Relaxed structures from a DFT study of the gas-phase ligand exchange ScCp2Cl + Si2H6 → ScHCp2 + SiH3SiH2Cl

They can include metastable forms and fragments. Learned potentials proposed many of the starting structures.

The reactants' complex (10 C, 1 Cl, 16 H, 1 Sc and 2 Si atoms, singlet), relaxed in ωB97X-D3(BJ):
30
pbc="F F F"
Sc -0.385 -0.123 0.452
C 1.561 -1.482 1.068
H 2.446 -0.998 1.483
C 1.316 -1.743 -0.309
H 1.982 -1.496 -1.136
C 0.065 -2.385 -0.419
H -0.424 -2.682 -1.345
C -0.474 -2.52 0.887
H -1.438 -2.966 1.138
C 0.463 -1.983 1.805
H 0.348 -1.944 2.888
C -1.251 2.117 0.975
H -1.552 2.755 0.145
C -2.079 1.184 1.639
H -3.125 0.984 1.404
C -1.298 0.52 2.617
H -1.648 -0.256 3.298
C 0.016 1.056 2.564
H 0.857 0.755 3.189
C 0.045 2.039 1.548
H 0.911 2.636 1.259
Cl -1.826 -0.011 -1.471
Si 0.852 1.561 -2.118
H 2.198 2.19 -2.258
H 1.008 0.883 -0.789
H -0.144 2.644 -1.979
Si 0.436 0.052 -3.842
H -0.869 0.333 -4.481
H 0.502 -1.343 -3.347
H 1.508 0.223 -4.865
